Simulation summary

r2SCAN+rVV10 predicts that triclinic C12H14O4S3 (space group P-1) has a C 2p electron count per atom (filled states) of 3.0, a C 2p-band center vs. VBM (occupied states) of -4.69 eV, a H 1s electron count per atom (filled states) of 0.7, a H 1s-band center vs. VBM (occupied states) of -5.27 eV, an O 2p electron count per atom (filled states) of 4.8 and an O 2p-band center vs. VBM (occupied states) of -3.44 eV. r2SCAN gives orthorhombic CaMg4Ag (space group Pmma) an Ag 4d electron count per atom (filled states) of 9.9 and a centroid of the occupied Ag 4d PDOS (E_F = 0) of -5.54 eV. r2SCAN predicts that orthorhombic Ba5LaIn6 (space group Immm) has an In 5s electron count per atom (filled states) of 1.5, a centroid of the occupied In 5s PDOS (E_F = 0) of -5.02 eV, an In 5p electron count per atom (filled states) of 2.5 and a centroid of the occupied In 5p PDOS (E_F = 0) of -1.12 eV. r2SCAN+rVV10 gives monoclinic BaIn3Bi4 (space group C2/m) a Ba 5p electron count per atom (filled states) of 6.0, a centroid of the occupied Ba 5p PDOS (E_F = 0) of -14.55 eV, an In 5s electron count per atom (filled states) of 1.3, a centroid of the occupied In 5s PDOS (E_F = 0) of -5.21 eV, an In 5p electron count per atom (filled states) of 1.9 and a Bi 6s electron count per atom (filled states) of 1.8.